formula  symmetry  method  rms displacement of Rb along the a axis at 298 K [Å]  rms displacement of Rb along the b axis at 298 K [Å]  root-mean-square displacement of rubidium along the c axis at 298 K [Å]  rms displacement of Al along the a axis at 298 K [Å]  rms displacement of Al along the b axis at 298 K [Å]  root-mean-square displacement of aluminum along the c axis at 298 K [Å]
Rb2Al2Sb3  C2/m  r2SCAN+rVV10  0.150  0.168  0.144  0.122  0.135  0.116